{"compound": "a-Al2O3 functionalized with OH at 7.2 groups/nm²", "system": "surface Al atom (bonded to 5 O; 3.2 Å below the surface's top heavy atom; one of 3 alike)", "method": "r2SCAN ΔSCF on r2SCAN+rVV10 geometries", "remark": "one small patch, and a learned potential made the glass; the surface is metastable, as it has a lower form", "Al 2p3/2 chemical shift referenced to the substrate's own Al 2p3/2 line [eV]": 0.64, "initial-state contribution to the substrate-referenced aluminum 2p3/2 binding-energy shift [eV]": 0.46, "final-state contribution to the Al 2p3/2 core-level shift relative to the substrate peak [eV]": 0.18}
{"compound": "clean (110) surface of NiAl", "system": "surface Al atom (bonded to 6 Ni and 2 Al, and to O of the adsorbate; 0.2 Å above the adsorbate-free surface's top heavy atom; one of 2 alike) beside intact adsorbed Ti(OMe)4, adsorbate coverage of 1.08 per nm²", "method": "PBEsol ΔSCF on r2SCAN+rVV10 geometries", "remark": "its lab check passed, but had no case like this", "Al 2p3/2 chemical shift referenced to the substrate's own Al 2p3/2 line [eV]": 0.42}
{"compound": "AlN(0001) with 75% NH2 and 25% NH3 on the top-layer Al sites", "system": "surface Al atom (bonded to 3 N, and to F of the adsorbate; 1.9 Å below the adsorbate-free surface's top heavy atom) beside reacted HF (split into F (on Al) and H (on N)), adsorbate coverage of 1.00 per nm²", "method": "r2SCAN ΔSCF on r2SCAN+rVV10 geometries", "remark": "its lab check passed, but had no case like this; the slab has an unscreened polarization field; the slab's own field lowers the top's lines by roughly 0.55 eV against the substrate's; other products may be lower", "Al 2p3/2 chemical shift referenced to the substrate's own Al 2p3/2 line [eV]": 0.03, "initial-state contribution to the substrate-referenced aluminum 2p3/2 binding-energy shift [eV]": -0.29}
{"compound": "clean (110) surface of RuAl", "system": "surface Al atom (bonded to 6 Ru and 3 Al, and to Cl of the adsorbate; level with the adsorbate-free surface's top heavy atom) beside reacted HCl (split into Cl (on Al and Ru) and H (on Ru)), adsorbate coverage of 1.00 per nm²", "method": "PBEsol ΔSCF on r2SCAN+rVV10 geometries", "remark": "its lab check passed, but had no case like this; other products may be lower", "Al 2p3/2 chemical shift referenced to the substrate's own Al 2p3/2 line [eV]": 0.66}
{"compound": "bare NiSi(010), in the setting Pnma, whose b is the shortest axis", "system": "Al atom (in C4H10Al; bonded to 2 C, and to 2 Ni of the surface) of reacted AlEt3 (split into C4H10Al (on Ni) and C2H5 (on Si)), coverage 0.89 per nm²", "method": "r2SCAN ΔSCF on r2SCAN+rVV10 geometries", "remark": "not checked against measurements; the thin slab distorts; the surface is metastable, as it has a lower form; other products may be lower", "core-level Al 2p3/2 binding-energy shift (relative to Al bonded to 3 C in gaseous AlEt3, after adding the adsorbate-free surface's work function) [eV]": -1.39, "initial-state part of the Al 2p3/2 shift (relative to Al bonded to 3 C in gaseous AlEt3, after adding the adsorbate-free surface's work function) [eV]": 1.58, "final-state (screening) part of the Al 2p3/2 shift (relative to Al bonded to 3 C in gaseous AlEt3, after adding the adsorbate-free surface's work function) [eV]": -2.97}
{"compound": "gaseous fluorodimethylaluminium (AlMe2F)", "system": "Al atom (bonded to F and 2 C), gas phase, single molecule", "method": "r2SCAN ΔSCF on r2SCAN+rVV10 geometries", "remark": "its lab check passed, but lacked some of these elements", "Al 2p3/2 core-level shift with respect to Al bound to 3 Cl atoms in gaseous AlCl3 [eV]": -2.17, "Al 2p3/2 initial-state shift vs. Al bound to 3 Cl in AlCl3(g) [eV]": -2.67, "screening contribution to the Al 2p3/2 binding energy shift with respect to Al bound to 3 Cl atoms in gaseous AlCl3 [eV]": 0.50}
{"compound": "bare a-InGaZnO4 surface", "system": "Al atom (bonded to 3 C, and to O of the surface) of intact adsorbed AlEt3, adsorbate coverage of 0.86 per nm²", "method": "PBEsol ΔSCF on r2SCAN+rVV10 geometries", "remark": "not checked against measurements; one small patch, and a learned potential made the glass; at best metastable, as a reacted form is lower", "Al 2p3/2 core-electron binding energy shift (ΔCEBE) from Al attached to 3 C in gaseous Al(C2H5)3 [eV]": -0.34}
{"compound": "NH2/NH-terminated β-Si3N4(0001) with 6.0 NH2 nm⁻² and 6.0 NH nm⁻²", "system": "Al atom (bonded to 2 C and Cl, and to N of the surface) of intact adsorbed AlMe2Cl, adsorbate coverage of 0.67 per nm²", "method": "PBEsol ΔSCF on r2SCAN+rVV10 geometries", "remark": "not checked against measurements", "ΔEB(Al 2p3/2) relative to gaseous Me2AlCl (reference Al bound to 2 C and Cl) [eV]": -3.46}
{"compound": "α-SiO2(0001) (quartz) with 9.7 geminal Si–OH groups per nm²", "system": "Al atom (bonded to 3 Cl, and to O of the surface) of intact adsorbed AlCl3, adsorbate coverage of 0.70 per nm²", "method": "HSE06 ΔSCF on r2SCAN+rVV10 geometries", "remark": "not checked against measurements", "Al 2p3/2 core-level shift with respect to Al bound to 3 Cl atoms in gaseous AlCl3 [eV]": -1.83}
{"compound": "bare Co(0001)", "system": "Al atom (in CH3Al; bonded to C, and to 3 Co of the surface) of reacted AlMe2Cl (split into CH3Al (on Co), CH3 (on Co) and Cl (on Co)), coverage 1.19 per nm²", "method": "PBEsol ΔSCF on r2SCAN+rVV10 geometries", "remark": "not checked against measurements; other products may be lower", "Al 2p3/2 CLS (reference: Al bonded to 2 C and Cl in AlMe2Cl gas, WF of the adsorbate-free surface added) [eV]": -2.73}
{"compound": "Si0.5Ge0.5(100)-2×1 with 1 ML of H (one on every dimer atom)", "system": "Al atom (bonded to H and 3 Cl) of intact adsorbed AlCl3, adsorbate coverage of 0.82 per nm²", "method": "r2SCAN ΔSCF on r2SCAN+rVV10 geometries", "remark": "not checked against measurements; one random arrangement of the alloy", "Al 2p3/2 core-level shift with respect to Al bound to 3 Cl atoms in gaseous AlCl3 [eV]": -3.00, "Al 2p3/2 initial-state shift vs. Al bound to 3 Cl in AlCl3(g) [eV]": -1.13, "screening contribution to the Al 2p3/2 binding energy shift with respect to Al bound to 3 Cl atoms in gaseous AlCl3 [eV]": -1.87}
{"compound": "amorphous HfO2 with 6.7 OH per nm²", "system": "Al atom (bonded to 3 Cl, and to O of the surface) of intact adsorbed AlCl3, coverage 0.84 per nm²", "method": "HSE06 ΔSCF on r2SCAN+rVV10 geometries", "remark": "not checked against measurements; one small patch, and a learned potential made the glass; a bond of the surface opens", "Al 2p3/2 core-level shift with respect to Al bound to 3 Cl atoms in gaseous AlCl3 [eV]": -3.14}